First-principles data

Cr2Rh2C, (10-11) film, about 9 Å thick (on the ordered crystal's own axes), with Mo for the outermost Cr by OFR2 → density of states N(E) averaged over approximately E_F ± 0.2 eV 0.994 states/eV per atom